Computed values

When an O atom (bonded to 1 In and 3 Zn at 1.89 to 2.28 Å) in amorphous InGaZnO4 of low density (5.24 g/cm³) (defect-free, quenched sample 2) is calculated with r²SCAN (remark: such values missed their lab check; a learned potential made the glass), the ¹⁷O quadrupolar coupling constant C_Q is -2.14 MHz and the asymmetry parameter of the nuclear quadrupole interaction is 0.72.